DFT results

compound, space group, case, functional, remark, isotropic ³¹P hyperfine coupling a [MHz], axial ³¹P hyperfine coupling b (A∥ = a + 2b) [MHz]
zinc-blende GaP, F-43m, "Mg on Ga's site next to a vacancy of P, charge +1, spin 1/2, about C3v symmetry, nucleus: P with 4 Ga at 2.32 to 2.39 Å, 2.32 Å from the atom with the most spin, mean of 3 alike", HSE06, this charge is never the stable one; the isotropic part lacks core polarization, 2.34, 5.87
zinc-blende InP, F-43m, "N on P's site next to O on P's site, charge 0, spin 1/2, about Cs symmetry, nucleus: P with 4 In at 2.56 Å, 6.55 Å from the atom with the most spin, mean of 2 alike", PBEsol on HSE06 geometries, the isotropic part lacks core polarization; in a test radical the isotropic part was over 25% off the all-electron value, 38.0, 3.70